{"formula": "CaAl₂P₂", "sg": "P6₃/mmc", "xc": "HSE06 hybrid DFT", "κL along the highest-κL direction (BTE, HSE06, 300 K) [W/mK]": 17.72}
{"formula": "Ti(CO3)2", "sg": "Pa-3", "case": "temperature: 300", "xc": "HSE06 hybrid DFT", "κL along the highest-κL direction (BTE, HSE06, 300 K) [W/mK]": 1.40, "average isotopically pure lattice thermal conductivity at 300 K (BTE, HSE06) [W/mK]": 1.40, "proportion of heat-carrying phonon scattering due to 4-phonon interactions at 300 K (Peierls-Boltzmann equation, HSE06 hybrid functional) [%]": 32.3, "Λ50 at 300 K (phonon BTE, HSE06) [nm]": 2.5, "κL along a at 300 K (HSE06, BTE) [W/mK]": 1.40, "HSE06 phonon thermal conductivity in the b direction at 300 K from Boltzmann transport theory [W/mK]": 1.40}
{"formula": "scheelite calcium tungsten oxide", "xc": "HSE06 hybrid DFT", "κL along the highest-κL direction (BTE, HSE06, 300 K) [W/mK]": 2.41}
{"formula": "Cu₂GeSeS₂", "sg": "Imm2", "xc": "HSE06 hybrid DFT", "κL along the highest-κL direction (BTE, HSE06, 300 K) [W/mK]": 4.20}
{"formula": "GdTiSbO₆", "sg": "P312", "case": "temperature: 300", "xc": "HSE06 hybrid DFT", "remark": "without scattering by spins", "κL along the highest-κL direction (BTE, HSE06, 300 K) [W/mK]": 7.06, "average isotopically pure lattice thermal conductivity at 300 K (BTE, HSE06) [W/mK]": 6.61, "κL along a at 300 K (HSE06, BTE) [W/mK]": 7.06, "HSE06 phonon thermal conductivity in the b direction at 300 K from Boltzmann transport theory [W/mK]": 7.06, "κL,c (300 K, BTE, HSE06) [W/mK]": 5.55}
{"formula": "In₂AlN₃", "sg": "Cmc2₁", "xc": "HSE06 hybrid DFT", "κL along the highest-κL direction (BTE, HSE06, 300 K) [W/mK]": 56.32}
{"formula": "LaCrTeO₆", "sg": "P3̄1c", "case": "temperature: 300", "xc": "HSE06 hybrid DFT", "remark": "without scattering by spins", "κL along the highest-κL direction (BTE, HSE06, 300 K) [W/mK]": 9.22, "average isotopically pure lattice thermal conductivity at 300 K (BTE, HSE06) [W/mK]": 8.40, "κL along a at 300 K (HSE06, BTE) [W/mK]": 9.22, "HSE06 phonon thermal conductivity in the b direction at 300 K from Boltzmann transport theory [W/mK]": 9.22, "κL,c (300 K, BTE, HSE06) [W/mK]": 6.55}
{"formula": "stannite CZGS", "sg": "I4̄2m", "xc": "HSE06 hybrid DFT", "κL along the highest-κL direction (BTE, HSE06, 300 K) [W/mK]": 8.42}
{"formula": "Ca₂BN", "sg": "P2₁/c", "case": "temperature: 300", "xc": "HSE06 hybrid DFT", "remark": "without scattering by electrons; metallic, and in good metals electrons carry most of the heat; the lattice part leaves out scattering by electrons, so may be too high", "κL along the highest-κL direction (BTE, HSE06, 300 K) [W/mK]": 8.91, "average isotopically pure lattice thermal conductivity at 300 K (BTE, HSE06) [W/mK]": 6.00, "κL along a at 300 K (HSE06, BTE) [W/mK]": 4.16, "HSE06 phonon thermal conductivity in the b direction at 300 K from Boltzmann transport theory [W/mK]": 4.67, "κL,c (300 K, BTE, HSE06) [W/mK]": 8.91}
{"formula": "ScAsS", "sg": "Pnma", "case": "temperature: 300", "xc": "HSE06 hybrid DFT", "remark": "without scattering by electrons, k-mesh untested", "κL along the highest-κL direction (BTE, HSE06, 300 K) [W/mK]": 12.15, "average isotopically pure lattice thermal conductivity at 300 K (BTE, HSE06) [W/mK]": 8.98, "κL along a at 300 K (HSE06, BTE) [W/mK]": 3.69, "HSE06 phonon thermal conductivity in the b direction at 300 K from Boltzmann transport theory [W/mK]": 12.15, "κL,c (300 K, BTE, HSE06) [W/mK]": 11.00}
{"formula": "AgCd₂AlS₄", "sg": "I4̄2m", "xc": "HSE06 hybrid DFT", "κL along the highest-κL direction (BTE, HSE06, 300 K) [W/mK]": 2.87}
{"formula": "CaCu₂O₂", "sg": "P4₁2₁2", "xc": "HSE06 hybrid DFT", "κL along the highest-κL direction (BTE, HSE06, 300 K) [W/mK]": 4.97}
{"formula": "RbPt₂Se₃", "sg": "R3̄m", "xc": "HSE06 hybrid DFT", "κL along the highest-κL direction (BTE, HSE06, 300 K) [W/mK]": 2.99}
{"formula": "Ga₃AlP₄", "sg": "I4̄2m", "xc": "HSE06 hybrid DFT", "κL along the highest-κL direction (BTE, HSE06, 300 K) [W/mK]": 58.77, "κL enhancement of the isotopically pure crystal over natural abundance at 300 K in HSE06 [%]": 2.88}
{"formula": "Ga₂AlN₃", "sg": "Cmc2₁", "case": "temperature: 300", "xc": "HSE06 hybrid DFT", "κL along the highest-κL direction (BTE, HSE06, 300 K) [W/mK]": 125.81, "average isotopically pure lattice thermal conductivity at 300 K (BTE, HSE06) [W/mK]": 127.87, "proportion of heat-carrying phonon scattering due to 4-phonon interactions at 300 K (Peierls-Boltzmann equation, HSE06 hybrid functional) [%]": 2.5, "Λ50 at 300 K (phonon BTE, HSE06) [nm]": 663.4, "κL along a at 300 K (HSE06, BTE) [W/mK]": 114.99, "HSE06 phonon thermal conductivity in the b direction at 300 K from Boltzmann transport theory [W/mK]": 121.13}
{"formula": "half-Heusler TiPtSn", "sg": "F-43m", "xc": "HSE06 hybrid DFT", "κL along the highest-κL direction (BTE, HSE06, 300 K) [W/mK]": 19.94}
{"formula": "disilver trioxide (Ag₂O₃)", "sg": "Fdd2", "case": "temperature: 300", "xc": "HSE06 hybrid DFT", "κL along the highest-κL direction (BTE, HSE06, 300 K) [W/mK]": 42.64, "average isotopically pure lattice thermal conductivity at 300 K (BTE, HSE06) [W/mK]": 30.91, "proportion of heat-carrying phonon scattering due to 4-phonon interactions at 300 K (Peierls-Boltzmann equation, HSE06 hybrid functional) [%]": 4.9, "Λ50 at 300 K (phonon BTE, HSE06) [nm]": 111.7, "κL along a at 300 K (HSE06, BTE) [W/mK]": 42.64, "HSE06 phonon thermal conductivity in the b direction at 300 K from Boltzmann transport theory [W/mK]": 31.56}
{"formula": "Ag₂CuGeO₄", "sg": "C2/m", "case": "temperature: 300", "xc": "HSE06 hybrid DFT", "remark": "without scattering by spins", "κL along the highest-κL direction (BTE, HSE06, 300 K) [W/mK]": 22.33, "average isotopically pure lattice thermal conductivity at 300 K (BTE, HSE06) [W/mK]": 16.58, "κL along a at 300 K (HSE06, BTE) [W/mK]": 18.15, "HSE06 phonon thermal conductivity in the b direction at 300 K from Boltzmann transport theory [W/mK]": 22.33, "κL,c (300 K, BTE, HSE06) [W/mK]": 7.59}
{"formula": "La₄Ti₃O₁₂", "sg": "R3̄", "xc": "HSE06 hybrid DFT", "κL along the highest-κL direction (BTE, HSE06, 300 K) [W/mK]": 2.67}
{"formula": "InGeSe", "sg": "R3̄m", "case": "temperature: 300", "xc": "HSE06+D3", "κL along the highest-κL direction (BTE, HSE06, 300 K) [W/mK]": 16.61, "average isotopically pure lattice thermal conductivity at 300 K (BTE, HSE06) [W/mK]": 12.57, "proportion of heat-carrying phonon scattering due to 4-phonon interactions at 300 K (Peierls-Boltzmann equation, HSE06 hybrid functional) [%]": 14.0, "Λ50 at 300 K (phonon BTE, HSE06) [nm]": 89.1, "κL along a at 300 K (HSE06, BTE) [W/mK]": 16.61, "HSE06 phonon thermal conductivity in the b direction at 300 K from Boltzmann transport theory [W/mK]": 16.61}
{"formula": "mercury ferrite (HgFe₂O₄)", "sg": "Fd3̄m", "case": "temperature: 300", "xc": "HSE06 hybrid DFT", "remark": "without scattering by spins", "κL along the highest-κL direction (BTE, HSE06, 300 K) [W/mK]": 3.86, "average isotopically pure lattice thermal conductivity at 300 K (BTE, HSE06) [W/mK]": 3.87, "κL along a at 300 K (HSE06, BTE) [W/mK]": 3.86, "HSE06 phonon thermal conductivity in the b direction at 300 K from Boltzmann transport theory [W/mK]": 3.86, "κL,c (300 K, BTE, HSE06) [W/mK]": 3.86}
{"formula": "BeHgSi₂As₄", "sg": "I4̄", "case": "temperature: 300", "xc": "HSE06 hybrid DFT", "κL along the highest-κL direction (BTE, HSE06, 300 K) [W/mK]": 11.43, "average isotopically pure lattice thermal conductivity at 300 K (BTE, HSE06) [W/mK]": 10.78, "proportion of heat-carrying phonon scattering due to 4-phonon interactions at 300 K (Peierls-Boltzmann equation, HSE06 hybrid functional) [%]": 12.8, "Λ50 at 300 K (phonon BTE, HSE06) [nm]": 260.9, "κL along a at 300 K (HSE06, BTE) [W/mK]": 11.43, "HSE06 phonon thermal conductivity in the b direction at 300 K from Boltzmann transport theory [W/mK]": 11.43}
{"formula": "MgMnTe₂", "sg": "P4̄m2", "case": "temperature: 300", "xc": "HSE06 hybrid DFT", "remark": "without scattering by spins", "κL along the highest-κL direction (BTE, HSE06, 300 K) [W/mK]": 12.80, "average isotopically pure lattice thermal conductivity at 300 K (BTE, HSE06) [W/mK]": 12.49, "κL along a at 300 K (HSE06, BTE) [W/mK]": 11.80, "HSE06 phonon thermal conductivity in the b direction at 300 K from Boltzmann transport theory [W/mK]": 11.80, "κL,c (300 K, BTE, HSE06) [W/mK]": 12.80}
{"formula": "BaMgSi", "sg": "Pnma", "xc": "HSE06 hybrid DFT", "κL along the highest-κL direction (BTE, HSE06, 300 K) [W/mK]": 3.29, "κL enhancement of the isotopically pure crystal over natural abundance at 300 K in HSE06 [%]": 1.08}
{"formula": "CaO3", "sg": "Aea2", "xc": "HSE06 hybrid DFT", "κL along the highest-κL direction (BTE, HSE06, 300 K) [W/mK]": 3.28}
{"formula": "tetradymite-type Sb₂Te₂Se", "sg": "R3̄m", "case": "temperature: 300", "xc": "HSE06+D3", "remark": "k-mesh untested", "κL along the highest-κL direction (BTE, HSE06, 300 K) [W/mK]": 3.19, "average isotopically pure lattice thermal conductivity at 300 K (BTE, HSE06) [W/mK]": 2.37, "κL along a at 300 K (HSE06, BTE) [W/mK]": 3.19, "HSE06 phonon thermal conductivity in the b direction at 300 K from Boltzmann transport theory [W/mK]": 3.19, "κL,c (300 K, BTE, HSE06) [W/mK]": 0.70}
{"formula": "ilmenite-type zinc metagermanate", "sg": "R3̄", "xc": "HSE06 hybrid DFT", "κL along the highest-κL direction (BTE, HSE06, 300 K) [W/mK]": 10.04}
{"formula": "chalcopyrite copper aluminum telluride", "xc": "HSE06 hybrid DFT", "κL along the highest-κL direction (BTE, HSE06, 300 K) [W/mK]": 8.49}
{"formula": "TaSb₃O₈", "sg": "Pc", "xc": "HSE06 hybrid DFT", "κL along the highest-κL direction (BTE, HSE06, 300 K) [W/mK]": 4.11}
{"formula": "zircon-type terbium vanadate", "case": "temperature: 300", "xc": "HSE06 hybrid DFT", "κL along the highest-κL direction (BTE, HSE06, 300 K) [W/mK]": 9.26, "average isotopically pure lattice thermal conductivity at 300 K (BTE, HSE06) [W/mK]": 7.87, "proportion of heat-carrying phonon scattering due to 4-phonon interactions at 300 K (Peierls-Boltzmann equation, HSE06 hybrid functional) [%]": 6.0, "Λ50 at 300 K (phonon BTE, HSE06) [nm]": 35.5, "κL along a at 300 K (HSE06, BTE) [W/mK]": 7.16, "HSE06 phonon thermal conductivity in the b direction at 300 K from Boltzmann transport theory [W/mK]": 7.16}
{"formula": "InAlS3", "sg": "P61", "xc": "HSE06 hybrid DFT", "κL along the highest-κL direction (BTE, HSE06, 300 K) [W/mK]": 4.50}
{"formula": "ZrSnO₄", "sg": "Cmmm", "xc": "HSE06 hybrid DFT", "κL along the highest-κL direction (BTE, HSE06, 300 K) [W/mK]": 40.30}